When CrSmS3 (space group Pnma, #62) is calculated with r2SCAN linear response, the magnon bandwidth by linear response is 66 meV, the Curie-Weiss temperature by linear response is -48 K, the magnon speed by linear response is 13.4 km/s and the mean-field Néel temperature by linear response is 261 K.